Simulation summary

When the In$_2$GaAl$_2$As$_5$ (010) surface (Cm, monoclinic) (6.2-Å-thick slab) is calculated with HSE06@PBE, the ionization potential is 5.49 eV.

We ran vdW-DF-cx on a freestanding sheet of AlGa$_5$Se$_6$ (remark: doubtful) and found that its ionization potential is 5.77 eV.

When a freestanding sheet of BiSbSeTe$_2$ (P2/m, monoclinic) (1-layer-thick film) is calculated with rev-vdW-DF2, the ionization potential is 5.34 eV.

We ran PW91 on the ordered Ge$_{0.5}$Si$_{0.5}$O$_2$ (100) surface (Cmmm, orthorhombic) (12.3-Å-thick slab) and found that its ionization potential is 8.10 eV.

We ran DFT (PBE) on the ordered Sc$_{0.8}$In$_{0.2}$N (100) surface (I4/m, tetragonal) (3.6-Å-thick slab) and found that its ionization potential is 3.89 eV.

When the Na$_2$CdSnS$_4$ (001) surface (I$\bar{4}$2m, tetragonal) (9.9-Å-thick slab) is calculated with HSE06@PBE, the ionization potential is 6.79 eV.

We ran r2SCAN+D4 on a sheet of Sb4S3SeTe2 (Pm) (3 layers) (remark: doubtful) and found that its ionization potential is 4.67 eV.

When a freestanding sheet of As$_2$S$_3$ (P2$_1$/c, monoclinic) (1-layer-thick film) is calculated with DFT-LDA, the ionization potential is 5.98 eV.

We ran DFT (PBEsol) on the Li$_2$TaNbO$_6$ (11$\bar{2}$0) surface (R$\bar{3}$, rhombohedral) (7.7-Å-thick slab) and found that its ionization potential is 6.96 eV.

We ran r2SCAN meta-GGA on the rock-salt PbSe (001) surface (18.5-Å-thick slab) and found that its ionization potential is 4.62 eV.

We ran DFT-LDA on a sheet of Bi2PV3C6 (remark: doubtful) and found that its ionization potential is 6.14 eV.

When the ordered Na$_2$S$_{0.5}$Se$_{0.5}$ (101) surface (P4/mmm, tetragonal) (7.7-Å-thick slab) is calculated with LAK, the ionization potential is 4.26 eV.

We ran HSE06@PBE on the (111) surface of cubic K2PtBr6 (Fm-3m) (17.3 Å film) and found that its ionization potential is 7.03 eV.

In the lab, SnO (P4/nmm) shows an ionisation energy of 4.65 eV (film, p-type, measured in air, photoelectron spectroscopy in air). We ran DFT-LDA on a sheet of alpha-SnO (P4/nmm) (2 layers) and found that its ionization potential is 4.79 eV.

We ran DFT (PBEsol) on the (11-20) surface of GaAlP2 (R3m) (3.9 Å film) and found that its ionization potential is 5.87 eV.

We ran r2SCAN meta-GGA on the GaAlTeO$_6$ (100) surface (P$\bar{4}$2$_1$m, tetragonal) (4.6-Å-thick slab) and found that its ionization potential is 8.41 eV.

We ran PBE+D4 on a sheet of CdCl2 (R-3m) (2 layers) and found that its ionization potential is 8.11 eV.

When the Al$_5$P$_3$N$_2$ (11$\bar{2}$0) surface (R3m, rhombohedral) (3.6-Å-thick slab) is calculated with r2SCAN meta-GGA, the ionization potential is 5.79 eV.

We ran r2SCAN+rVV10 on a sheet of 6R-PbI2 (R-3m) (3 layers) and found that its ionization potential is 6.48 eV.

We ran PW91 on a freestanding sheet of BiSb$_3$Te$_6$ and found that its ionization potential is 5.16 eV.

We ran PW91 on the BiSbSe$_3$ (100) surface (Pnma, orthorhombic) (17.4-Å-thick slab) and found that its ionization potential is 5.38 eV.

When the orthorhombic LaScO$_3$ (001) surface (Pnma, orthorhombic) (11.4-Å-thick slab) is calculated with DFT (PBE), the ionization potential is 5.46 eV.

When a freestanding sheet of GeS$_2$ is calculated with r2SCAN meta-GGA, the ionization potential is 5.94 eV.

We ran r2SCAN+rVV10 on a freestanding sheet of SiSSe (P3m1, trigonal) (4 monolayers) (remark: doubtful) and found that its ionization potential is 5.22 eV.

We ran HSE06 hybrid DFT on the InAlSbBi (11$\bar{2}$0) surface (R3m, rhombohedral) (4.6-Å-thick slab) and found that its ionization potential is 5.10 eV.

When the MgAl$_2$N$_2$ (11$\bar{2}$0) surface (R$\bar{3}$m, rhombohedral) (7.6-Å-thick slab) is calculated with DFT-LDA, the ionization potential is 4.06 eV.

We ran HSE03 on a Sn substitutional on Sb (Sn$_{\mathrm{Sb}}$) (site 2 of 2) in a sheet of BiSb$_3$O$_4$Br$_4$ (1/6 substitution) (remark: doubtful) and found that its ionization potential is 6.47 eV.

We ran HSE06@PBE on the ordered Al$_{0.5}$Ga$_{0.5}$As (11$\bar{2}$0) surface (P3m1, trigonal) (4.0-Å-thick slab) and found that its ionization potential is 6.05 eV.

Measurements on SiO2 (amorphous) find an ionisation energy of 9.4 eV. When the rutile-type SiO$_2$ (110) surface (15.0-Å-thick slab) is calculated with HSE06@PBE, the ionization potential is 9.29 eV.

We ran PBE+D3(BJ) on a sheet of BiSb3Se4Te2 (Pm) (1 layer) and found that its ionization potential is 5.51 eV.

When the ordered Mg$_{0.5}$Zn$_{0.5}$O (11$\bar{2}$0) surface (P$\bar{6}$m2, hexagonal) (5.2-Å-thick slab) is calculated with DFT (PBEsol), the ionization potential is 4.90 eV.

We ran PBE+D3(BJ) on a freestanding sheet of ordered Mg$_{0.5}$Zn$_{0.5}$Cl$_2$ (P2/m, monoclinic) (1-layer-thick film) and found that its ionization potential is 7.89 eV.